Crystal	Space group	Method	Remark	Result
GaB2	P6/mmm, No. 191	vdW-DF3-opt1	without LO-TO splitting	top zone-centre optical mode 882 cm⁻¹
SrNiSn3	I4mm, No. 107	r2SCAN meta-GGA	-	c-axis resistivity–mean free path product 23.28 10⁻¹⁶ Ω m²